Computed values

Q: What does hybrid DFT (HSE06) give for the In_Si–Zn_Si pair in diamond cubic silicon (charge 0, spin 1/2, about Cs symmetry, nucleus: Si with 4 Si at 2.35 to 2.36 Å, 3.79 Å from the atom with the most spin, mean of 2 alike) (remark: the cell is far too small for this state; the isotropic part lacks core polarization)?
A: The principal ²⁹Si hyperfine value (smallest in size) is -0.98 MHz, the principal ²⁹Si hyperfine value (middle in size) is -1.28 MHz and the principal ²⁹Si hyperfine value (largest in size) is -11.0 MHz.